* ordered Zr0.5Ti0.5Te2 [P2/m, #10]: r2SCAN+rVV10 average partial charge on zirconium by Bader partitioning 1.73 e, average partial charge on titanium by Bader partitioning 1.50 e, average partial charge on tellurium by Bader partitioning -0.81 e
* Ba9O24Si6Y2 [R-3, #148]: r²SCAN energy separation ΔE to the next valence band 0.00 eV
* GaYb2 [Pnma, #62]: r²SCAN Yb 5d orbital occupancy per atom 1.6, centroid of the occupied Yb 5d PDOS (EF = 0) -2.12 eV, Yb 4f orbital occupancy per atom 13.7, centroid of the occupied Yb 4f PDOS (EF = 0) -0.35 eV, Ga 4s orbital occupancy per atom 1.0, centroid of the occupied Ga 4s PDOS (EF = 0) -6.11 eV
* Hf2IrV3 [R-3m, #166]: r²SCAN DOS at EF 0.40 per eV per atom
* ordered Na0.5Li0.5TbSe2 [Imma, #74]: r²SCAN energy separation ΔE to the next valence band 0.00 eV
* Au4CuSrZn2 [R-3m, #166]: r²SCAN average partial charge on strontium by Bader partitioning 1.45 e, average partial charge on copper by Bader partitioning 0.33 e, average partial charge on gold by Bader partitioning -0.71 e, average partial charge on zinc by Bader partitioning 0.54 e
* CrNi2Si3 [Pmc21, #26]: r²SCAN EFG tensor eigenvalue Vzz for Cr -1.70 ×10²¹ V/m², electric field gradient asymmetry η at the chromium nucleus 0.26, Cr NQCC (absolute value) 6.18 MHz, highest Cr NQR frequency 3.13 MHz
* AlF6InV [P312, #149]: r2SCAN+U formation enthalpy -3.1 eV per atom
* γ-O2Te: r²SCAN energy separation ΔE to the next valence band 0.21 eV
* MnRu2Sc3 [P4/mmm, #123]: r²SCAN slope of ln(magnetic moment) vs. ln(volume) 0.65, hydrostatic bulk modulus 108 GPa
* Bi2Pb2Se5 [P-3m1, #164]: r2SCAN+SOC spin splitting of the valence band 0.00 meV, linear spin-splitting coefficient for holes 0.00 eV Å, spin-splitting energy ΔE (CB) 0.00 meV, spin-splitting parameter α of the conduction band 0.00 eV Å
* Ba3Pd3Zn [C2/m, #12]: r²SCAN formation enthalpy -0.5 eV per atom
* AlBiGa2O6 [C2/c, #15]: HSE06 theoretical band gap Eg 4.2 eV
* BrFIU [R3m, #160]: HSE06 theoretical band gap Eg 2.2 eV
* AgCuSc [P4/mmm, #123]: r²SCAN reflectance trough wavelength 700 nm, reflectivity at the dip 45 %
* Rb2S2SeSn2 [C2/m, #12]: r2SCAN+rVV10 average Bader volume per Rb atom 27.9 Å3, average Bader volume per Sn atom 25.6 Å3, average Bader volume per Se atom 37.2 Å3, average Bader volume per S atom 35.3 Å3